First-principles data

AlN(10-10) with NH2 and H coadsorbed on all surface Al and N sites, respectively (one per site), reaction N-AlH2(NEtMe2)* + NH3 → N-AlH(NH2)(NEtMe2)* + H2 (co-reactant's ligand exchange; following N-H* + AlH3(NEtMe2) → N-AlH2(NEtMe2)* + H2; the grafted Al is bonded to one N and two NH2 of the surface), simulation box cross-sectional area: 0.93 nm2 | rev-vdW-DF2//r2SCAN+rVV10 (remark: r2SCAN+rVV10 missed its lab check on barriers; a ligand had already left the adsorbed group, unlike in the equation; the reference surface relaxed to a lower form; the starting fragment isn't quite the equation's) | energy barrier relative to the adsorbed reactants 0.59 eV | ΔE‡ relative to separated reactants 0.27 eV | reverse barrier height measured from the adsorbed product state 0.99 eV | largest energy rise from any state to any later state along the reaction coordinate, including product desorption 0.59 eV
Y2O3 with an amorphous structure, reaction Y-O + H2 → Y-H + H-O of one molecule with one Y-O bond, for cleavage of one 2.29 Å bond selected for a low transition-state energy, where the attacked Y has 6 O neighbors and the departing O has 3 Y neighbors, with angles of 104° and 151° to the bond at that O | r2SCAN on r2SCAN+rVV10 geometries (remark: barely checked against measurements; a learned potential made the glass; probably about 0.2 eV too low, to judge by coupled cluster on molecules; the search is unsure in glasses with a metal; includes the molecule's move from another atom, where it may react more easily; next to no barrier is left with zero-point energy; the attacked bond doesn't fully break) | activation energy relative to the molecule's lowest-energy state next to the bond 0.03 eV
hydrogenated a-Si containing 10 atomic percent hydrogen (represented by H12Si108), reaction Si-Si + CH3OH → Si-OCH3 + H-Si of one molecule with one Si-Si bond, at the bond with the lowest-energy activated complex found | r2SCAN+rVV10 (remark: barely checked against measurements; a learned potential made the glass; probably about 0.2 eV too low, to judge by coupled cluster on molecules; includes the molecule's move from another atom, where it may react more easily) | activation energy relative to the molecule's lowest-energy state next to the bond 0.96 eV
bare rutile SnO2(110), etch step CH2F2(g) → CH2F (on 1 O and 1 Sn) + F (on 1 Sn) (CH2F2 breaking its C-F bond), 1.29 nm² cell | RPBE//r2SCAN+rVV10 (remark: not checked against measurements; sensitive to the slab's thickness) | activation barrier relative to the adsorbed reactants 1.08 eV | E(TS) − E(separated reactants) 1.06 eV | energy barrier for the reverse reaction 2.26 eV
otherwise clean GaAs(110) surface, reaction Al(CH3)2* → AlCH3* + CH3* (decomposition of an adsorbed fragment; the group's CH3 moves to a surface Ga atom that is bonded to its site, and its Al atom bonds to a surface As atom that is two bonds from its site) at two bonded surface atoms (Ga-CH3 and As-Al(CH3)2), slab model with a 1.35 nm² lateral cell | ωB97M-V//r2SCAN+rVV10 (remark: r2SCAN+rVV10 missed its lab check on barriers; the surface rearranged as it relaxed) | barrier height with respect to the start of the path 0.53 eV | activation energy for the back reaction 0.12 eV
InF3(01-12), ligand transfer F* + Al(C2H5)3 → C2H5* + AlF(C2H5)2, which hands C2H5 to a top In atom (originally bonded to 6 F), 1.17 nm² cell | HSE06-D3(BJ)//r2SCAN+rVV10 (remark: r2SCAN+rVV10 missed its lab check on barriers; a lower path may exist; the saddle may be that of another motion) | activation barrier relative to the adsorbed state 0.59 eV | energy of the transition state relative to the isolated reactants -1.70 eV | activation energy of the reverse reaction, measured from the adsorbed products 0.55 eV
Si0.5Ge0.5(100)-(2×1), with one H on each dimer atom, reaction Si-H* + SiCl4 → Si-SiCl3* + HCl (ligand exchange on a hydrogen-ended surface), 1.22 nm² cell | ωB97M-V//r2SCAN+rVV10 (remark: not checked against measurements; one random arrangement of the alloy) | activation barrier relative to the adsorbed state 2.14 eV | apparent activation energy (TS relative to the separated reactants) 1.75 eV | reverse reaction barrier relative to the adsorbed product state 1.52 eV | overall barrier height, largest energy difference between any state and a later, higher one, counting desorption 2.14 eV
hydroxylated α-Al2O3(0001) surface bearing 15.3 bridging OH per nm², reaction O-TaCl4* + H2O → O-TaCl3(OH)* + HCl (co-reactant's ligand exchange; following O-H* + TaCl5 → O-TaCl4* + HCl; the grafted Ta is bonded to one O and two OH of the surface), simulation box cross-sectional area: 1.37 nm2 | r2SCAN+rVV10 (remark: this method missed its lab check on barriers; a higher saddle may lie on the way; a lower path may exist) | energy barrier relative to the adsorbed reactants 0.93 eV | ΔE‡ relative to separated reactants 0.15 eV
methyl-capped low-cristobalite SiO2(101) with 2.4 trimethylsiloxyl groups and 2.4 OH per nm², etch step (*O)Si(CH3)3 + HF(g) + H2O(g) → *OH + H2O(g) + SiF(CH3)3(g) (HF breaking the last Si-O back bond, with H2O as the proton's relay), periodic surface cell, 1.63 nm² in area | rev-vdW-DF2//r2SCAN+rVV10 (remark: r2SCAN+rVV10 missed its lab check on barriers) | activation barrier relative to the adsorbed state 1.66 eV | energy of the transition state relative to the isolated reactants 0.27 eV | activation energy of the reverse reaction, measured from the adsorbed products 1.63 eV
hydroxylated monoclinic HfO2(001), with 7.6 bridging OH per nm², reaction O-H* + Ta(NtBu)(NEt2)3 → O-Ta(NtBu)(NEt2)2* + HNEt2 (first ligand exchange), 1.06 nm² cell | r2SCAN+rVV10 (remark: this method missed its lab check on barriers; a lower path may exist; crowded by its periodic images) | activation barrier relative to the adsorbed state 0.47 eV | apparent activation energy (TS relative to the separated reactants) -1.23 eV | reverse reaction barrier relative to the adsorbed product state 0.65 eV
OH-terminated β-Ga2O3(010) with 5.8 terminal OH/nm² plus 5.8 bridging OH/nm², reaction O-H* + Ti(NMe2)4 → O-Ti(NMe2)3* + HNMe2 (first ligand exchange), slab model with a 1.37 nm² lateral cell | r2SCAN+rVV10 (remark: this method missed its lab check on barriers; a lower path may exist) | activation barrier relative to the adsorbed state 0.07 eV | apparent activation energy (TS relative to the separated reactants) -1.10 eV | reverse reaction barrier relative to the adsorbed product state 0.78 eV | overall barrier height, largest energy difference between any state and a later, higher one, counting desorption 0.49 eV
bare silicon (111) surface, 2×2 adatom–rest-atom reconstruction, etch step F2(g) → 2 F (each on 1 Si) (F2 breaking its F-F bond), periodic surface cell, 1.54 nm² in area | r2SCAN+rVV10 (remark: not checked against measurements; a spin crossing wasn't calculated; no saddle was found) | reaction barrier with respect to the path's starting point 0.00 eV
(0001)-oriented beta-Si3N4 with surface concentrations of 6.0 NH2/nm2 and 6.0 NH/nm2, reaction N-H* + Ta(OEt)5 → N-Ta(OEt)4* + EtOH (first ligand exchange), simulation box cross-sectional area: 1.50 nm2 | HSE06-D3(BJ)//r2SCAN+rVV10 with a ωB97M-V cluster correction (remark: r2SCAN+rVV10 missed its lab check on barriers) | energy barrier relative to the adsorbed reactants 0.95 eV | ΔE‡ relative to separated reactants -0.59 eV | reverse barrier height measured from the adsorbed product state 0.33 eV | largest energy rise from any state to any later state along the reaction coordinate, including product desorption 1.18 eV
4H-SiC(0001), with one H on each top Si atom, etch step (*C)SiH3 + *Si-H → *C-*Si + SiH4(g), where the two that stay were already bonded before the step (SiH4 leaving, with a neighbour's H; once the site has reacted with 2 H2), 0.98 nm² cell | RPBE//r2SCAN+rVV10 (remark: r2SCAN+rVV10 missed its lab check on barriers; on the hexagonally stacked one of this polytype's two terraces) | ΔE‡ 0.96 eV | overall activation barrier including desorption (largest uphill energy difference from any state to a later one) 0.96 eV
H/Ge(111) at a coverage of one H on every top-layer Ge atom, etch step (*Ge)SiBr3 + HF(g) → *GeH + SiBr3F(g) (HF breaking the last Si-Ge back bond), simulation box with 1.25 nm² in-plane area | r2SCAN+rVV10 (remark: this method missed its lab check on barriers) | activation barrier relative to the adsorbed reactants 1.84 eV | E(TS) − E(separated reactants) 1.60 eV | activation energy of the reverse reaction starting from the adsorbed products 2.61 eV
(110) facet of ZnF2, ligand transfer F* + SnCl4 → Cl* + SnFCl3, which hands Cl to a top Zn atom (originally bonded to 5 F), periodic surface cell, 1.65 nm² in area | HSE06-D3(BJ)//r2SCAN+rVV10 (remark: r2SCAN+rVV10 missed its lab check on barriers; a higher saddle may lie on the way) | activation barrier relative to the adsorbed state 0.17 eV | energy of the transition state relative to the isolated reactants -1.03 eV | activation energy of the reverse reaction, measured from the adsorbed products 0.48 eV